a single Mo adatom on Cu(111) with Zr in a quarter of its top layer was studied in transition-state theory on PBEsol with r²SCAN+rVV10's prefactor (remark: not checked against measurements; the added element's arrangement is assumed; only a scale, as the barrier is under 3 kT), where its single-path hopping rate in the most favourable direction at 25 °C equals 1.5e+11 s⁻¹, its single-path hopping rate in the most favourable direction at 100 °C equals 2.4e+11 s⁻¹, its single-path hopping rate in the most favourable direction at 250 °C equals 4.2e+11 s⁻¹ and its single-path hopping rate in the most favourable direction at 400 °C equals 5.7e+11 s⁻¹.